First-principles data

hydroxylated anatase TiO2(001), with 4.7 terminal OH per nm², surface Ti atom (bonded to 5 O, and to Cl of the adsorbate; 1.6 Å below the adsorbate-free surface's top heavy atom; one of 3 alike) beside intact adsorbed ZrCl4, coverage 0.78 per nm² by r²SCAN on r²SCAN+rVV10 geometries (remark: the real surface's full reconstruction is left out) → Bader charge on Ti in the ground state 2.29 e, spread of the Ti 2p3/2 initial-state shifts across like atoms (highest minus lowest) 0.12 eV
free-standing ZrO₂ slab (parent phase: monoclinic P21/c, orientation: (-111), cation layers: 5), 6 H₂O(ads) per side per cell, cell area 44 Å² by r²SCAN+rVV10 (remark: not checked against measurements; some molecules are loosely bound and turn easily; sensitive to the arrangement of H) → shift in bulk-based ionization potential from the bare-slab value (averaged over both surfaces) -1.53 eV
otherwise clean GaN(10-10), with one Mg atom in the nearest like top site that isn't bonded to the site, reaction H* + H* → H2(g) (recombinative desorption) at two bonded surface atoms (Ga-H and N-H), 1.32 nm² cell by rev-vdW-DF2//r²SCAN+rVV10 (remark: r2SCAN+rVV10 missed its lab check on barriers) → activation energy barrier (Ea) 2.27 eV, barrier for the back reaction of the adsorbed products 0.75 eV
β-Si₃N₄, Nb atom occupying a Si lattice site by r²SCAN → dNN(Nb–N) at q = -3 1.78 Å, Nb off-site displacement, q = -3 0.84 Å
CH₃CH(a) → CH₂CH(a) + H(a) on the Al-terminated (10-11) face of Ni₂Al₃ by rev-vdW-DF2 (remark: this method missed its lab check) → activation barrier relative to the adsorbed reactant 1.06 eV
bare NiSi(010), in the setting Pnma, whose b is the shortest axis, surface Ni atom (bonded to H and 4 Si, and to Si of the adsorbate; 0.2 Å above the adsorbate-free surface's top heavy atom) beside intact adsorbed SiH2(NEt2)2, coverage 0.44 per nm² by r²SCAN on r²SCAN+rVV10 geometries (remark: the thin slab distorts; the surface is metastable, as it has a lower form) → Bader charge on Ni in the ground state -0.52 e, Ni Bader charge (core-hole state, incl. hole charge) -0.13 e
rutile (101) TiO₂/SnO₂ SL, 1/3 periodicity in cation planes, stress-free cell of Pc symmetry by r²SCAN+rVV10 (remark: not checked against measurements) → ⟨Ti–X⟩ bond length 1.958 Å, minimum first-shell bond length R_min of Ti 1.879 Å, effective number of nearest neighbors around Ti 5.6, maximum atomic displacement of Ti relative to its ideal position 0.14 Å, ⟨Sn–X⟩ bond length 2.057 Å, minimum first-shell bond length R_min of Sn 2.040 Å
perovskite cell of 8 SrTiO₃ units with co-substitution of 2 Sr by Na and 2 Ti by Ta, single SQS realization, lattice and atoms fully relaxed at zero pressure, Cm, axes apc ≤ bpc ≤ cpc by PBEsol on r²SCAN+rVV10 geometries (remark: not checked against measurements) → average Born effective charge of O along the a axis -3.04 e, ⟨Z*bb⟩ of O -3.11 e, mean oxygen Born dynamical charge along c -3.11 e
Ge(111), with one H on each top Ge atom, etch step (*Ge)Ge(OH)3 + H2O(g) → *GeH + Ge(OH)4(g) (H2O breaking the last Ge-Ge back bond), 1.25 nm² cell by r²SCAN+rVV10 (remark: not checked against measurements) → E_ads of the reactant (negative if bound) -0.53 eV, energy of reaction for infinitely separated reactants and products 0.38 eV, E(adsorbed products) − E(separated reactants) 0.10 eV, E_des of the gaseous product 0.29 eV
zinc-blende ZnSe (F-43m, no. 216), interstitial Pd atom by r²SCAN with HSE06 band edges (remark: a lower state may be missing; less sure for a partly filled d or f shell; a charge may not be stable; the host's gap may be too narrow) → (+/2+) charge transition level above the VBM 0.00 eV, (+/2+) charge transition level below the CBM 2.42 eV
an O vacancy in amorphous Sn-Zn oxide (Sn:Zn = 2:1) by DD-PBE0 (remark: a learned potential made the glass; leaves out levels buried in the valence band; some of its traps are shallow in r2SCAN, and may ionise in a larger cell) → σ of the occupied KS defect level over sites, charge 0 0.48 eV
SiHCl₂ adsorbed on a silicon-terminated NbSi₂(10-12) slab precovered with 6.5 bromine atoms per nm², surface cell area 1.53 nm² by RPBE//rev-vdW-DF2 (remark: the same calculation in rev-vdW-DF2 missed its lab check on clean surfaces; the surface itself rearranges) → E_form (ref. HCl(g), SiH₄(g), H₂(g)) 0.02 eV, adsorption energy difference from the bare surface (positive if weaker) 1.58 eV